Calculations on the reaction pyrrole → C4H4N* + H* (by C-H scission) on bare W(110) surface (surface cell area 1.13 nm²) with r²SCAN+rVV10 yield a dTS(C–H) of the bond cleaved in the reaction of 1.55 Å, a minimum possible magnitude of the transition state's imaginary frequency of 1206 cm-1 and a ZPE correction to the transition-state energy, relative to the separated reactants of -0.22 eV.

Calculations on the reaction Mg(C5H5)2(g) + H* → MgC5H5* + C5H6(g) (exchange with a surface group; the molecule's C atom bonds to the surface group's H atom, and the rest of the molecule stays on the surface) at a surface N atom on H-covered In0.25Ga0.75N(000-1) (H on three top atoms in four, 1.11 nm² cell) with r²SCAN+rVV10 (remark: one random arrangement of the alloy) yield a transition-state interatomic distance of the C–H bond made in the reaction of 1.35 Å, a TS bond length r(Mg–C), shortest of 5 bonds broken in the reaction of 2.56 Å, a length of the longest of 5 scissile Mg–C bonds in the TS geometry of 2.77 Å, a TS bond length of the N–H bond that is cleaved of 1.41 Å and a lower-bound estimate of the transition structure's imaginary frequency of 1092 cm-1.

Calculations on the reaction SiH3(NiPr2) → C6H16NSi* + H* (by C-H scission; SiH3(NiPr2) = (diisopropylamino)silane) on bare Mo(110) (1.12 nm² cell) with r²SCAN+rVV10 yield a dTS(C–H) of the bond cleaved in the reaction of 1.55 Å and a minimum possible magnitude of the transition state's imaginary frequency of 1115 cm-1.

With r²SCAN+rVV10, we obtain for the reaction hexyne → C6H9* + H* (by C-H scission; hexyne = 3-hexyne) on bare Ru(0001) surface (surface cell area 1.01 nm²) a dTS(C–H) of the bond cleaved in the reaction of 1.59 Å, a minimum possible magnitude of the transition state's imaginary frequency of 946 cm-1 and a ZPE correction to the transition-state energy, relative to the separated reactants of -0.19 eV.

Calculations on the reaction CH3* + H* → CH4(g) (recombinative desorption) at neighbouring atoms of two dimers in one row (Si-CH3 and Ge-H) on otherwise H-terminated Si(001)-(2×1) (2.36 nm² supercell) with r²SCAN+rVV10 yield a transition-state interatomic distance of the C–H bond made in the reaction of 1.36 Å, a TS bond length of the Si–C bond that is cleaved of 2.12 Å, a TS bond length of the Ge–H bond that is cleaved of 1.98 Å and a lower-bound estimate of the transition structure's imaginary frequency of 1174 cm-1.

Calculations on the reaction CH3* + H* → CH4(g) (recombinative desorption) at two bonded surface atoms (Ga-CH3 and N-H) on GaN (11-20) surface, otherwise clean (1.14 nm² supercell) with r²SCAN+rVV10 yield a transition-state interatomic distance of the C–H bond made in the reaction of 1.44 Å, a TS bond length of the Ga–C bond that is cleaved of 2.15 Å, a TS bond length of the N–H bond that is cleaved of 1.37 Å and a lower-bound estimate of the transition structure's imaginary frequency of 1586 cm-1.

With r²SCAN+rVV10, we obtain for the reaction SiH3(nBu) → C4H11Si* + H* (by C-H scission; SiH3(nBu) = butylsilane) on bare Cu(111) surface (surface cell area 0.88 nm²) a dTS(C–H) of the bond cleaved in the reaction of 1.82 Å and a minimum possible magnitude of the transition state's imaginary frequency of 760 cm-1.

Calculations on the reaction NMe2* → MeN=CH2* + H* (ligand's decomposition on a metal; following HNMe2 → NMe2* + H) on bare Rh(111) (0.99 nm² cell) with r²SCAN+rVV10 (remark: r2SCAN+rVV10's magnetism here may be an artefact) yield a TS bond length of the C–H bond that is cleaved of 1.47 Å and a lower-bound estimate of the transition structure's imaginary frequency of 811 cm-1.

Calculations on the reaction butanal → C4H7O* + H* (by C-H scission, on the surface's metal atoms) on bare TiN(100) surface (surface cell area 1.16 nm²) with r²SCAN+rVV10 yield a dTS(C–H) of the bond cleaved in the reaction of 1.64 Å, a minimum possible magnitude of the transition state's imaginary frequency of 873 cm-1 and a ZPE correction to the transition-state energy, relative to the separated reactants of -0.16 eV.

With r²SCAN+rVV10, we obtain for the reaction AcOH → C2H3O2* + H* (by C-H scission; AcOH = acetic acid) on bare C54 TiSi₂(001) surface (surface cell area 1.57 nm²) (remark: the slab has a lower form) a dTS(C–H) of the bond cleaved in the reaction of 1.61 Å and a minimum possible magnitude of the transition state's imaginary frequency of 1047 cm-1.

With r²SCAN+rVV10, we obtain for the reaction Mo(C6H6)2 → C12H11Mo* + H* (by C-H scission) on bare Pt(111) (1.07 nm² cell) (remark: crowded by its periodic images; its electronic state is in doubt) a dTS(C–H) of the bond cleaved in the reaction of 1.54 Å, a minimum possible magnitude of the transition state's imaginary frequency of 872 cm-1 and a ZPE correction to the transition-state energy, relative to the separated reactants of -0.21 eV.

Calculations on the reaction CH3(g) + H* → CH4(g) (abstraction by a radical) at a surface C atom on H-covered diamond(111) (0.88 nm² supercell) with r²SCAN+rVV10 yield a transition-state interatomic distance of the C–H bond made in the reaction of 1.44 Å, a TS bond length of the C–H bond that is cleaved of 1.30 Å and a lower-bound estimate of the transition structure's imaginary frequency of 1417 cm-1.

With r²SCAN+rVV10, we obtain for the reaction EtOH → C2H5O* + H* (by C-H scission; EtOH = ethanol) on bare Co(0001) (0.84 nm² cell) a dTS(C–H) of the bond cleaved in the reaction of 1.58 Å and a minimum possible magnitude of the transition state's imaginary frequency of 956 cm-1.

Calculations on the reaction Al(CH3)3(g) + H* → Al(CH3)2* + CH4(g) (exchange with a surface group; the molecule's C atom bonds to the surface group's H atom, and the rest of the molecule stays on the surface) at a surface P atom on H-covered In₀.₅Ga₀.₅P(001)-2×2 (one H per dimer, 1.28 nm² cell) with r²SCAN+rVV10 (remark: one random arrangement of the alloy) yield a transition-state interatomic distance of the C–H bond made in the reaction of 1.50 Å, a TS bond length of the Al–C bond that is cleaved of 2.11 Å, a TS bond length of the P–H bond that is cleaved of 1.67 Å and a lower-bound estimate of the transition structure's imaginary frequency of 1006 cm-1.

With r²SCAN+rVV10, we obtain for the reaction CH3* + H* → CH4(g) (recombinative desorption) at two neighbouring atoms of a step's edge (C-CH3 and C-H) on otherwise H-covered 4H-SiC(0001) with bilayer steps (2.62 nm² cell) (remark: the saddle covers only part of the step) a transition-state interatomic distance of the C–H bond made in the reaction of 1.41 Å, a TS bond length of the C–C bond that is cleaved of 4.07 Å, a TS bond length of the C–H bond that is cleaved of 1.32 Å and a lower-bound estimate of the transition structure's imaginary frequency of 1527 cm-1.

With r²SCAN+rVV10, we obtain for the reaction CH3* + H* → CH4(g) (recombinative desorption) at two neighbouring rebonded atoms at a step's foot (Si-CH3 and Si-H) on otherwise clean Si(001)-2×1 with rebonded SB steps (4.73 nm² cell) (remark: its electronic state is in doubt; the steps were kept buckled, though a level form with spins is lower in some methods) a transition-state interatomic distance of the C–H bond made in the reaction of 1.34 Å, a TS bond length of the Si–C bond that is cleaved of 2.15 Å, a TS bond length of the Si–H bond that is cleaved of 1.99 Å and a lower-bound estimate of the transition structure's imaginary frequency of 1190 cm-1.

With r²SCAN+rVV10, we obtain for the reaction Mg(C5H5)2(g) + H* → MgC5H5* + C5H6(g) (exchange with a surface group; the molecule's C atom bonds to the surface group's H atom, and the rest of the molecule stays on the surface) at a surface N adatom on H-covered InN(0001)-2×2 with N adatoms (1.30 nm² cell) (remark: the saddle covers only a later part of the step) a transition-state interatomic distance of the C–H bond made in the reaction of 1.28 Å, a TS bond length r(Mg–C), shortest of 5 bonds broken in the reaction of 2.42 Å, a length of the longest of 5 scissile Mg–C bonds in the TS geometry of 3.64 Å, a TS bond length of the N–H bond that is cleaved of 1.61 Å and a lower-bound estimate of the transition structure's imaginary frequency of 742 cm-1.

Calculations on the reaction CH3* + H* → CH4(g) (recombinative desorption) at two neighbouring top atoms (Ge-CH3 and Ge-H) on H/Ge(111) surface, H-covered everywhere but the reaction site (1.25 nm² supercell) with r²SCAN+rVV10 yield a transition-state interatomic distance of the C–H bond made in the reaction of 1.44 Å, a TS bond length of the Ge–C bond that is cleaved of 2.24 Å, a TS bond length of the Ge–H bond that is cleaved of 1.91 Å and a lower-bound estimate of the transition structure's imaginary frequency of 1318 cm-1.